Simulation summary

KNaMg2H2F4 [Cmmm] by r2SCAN+rVV10 -> formation energy -2.47 eV per atom
Li8NiPd3Si4 [P-43m] by r²SCAN -> formation energy -0.49 eV per atom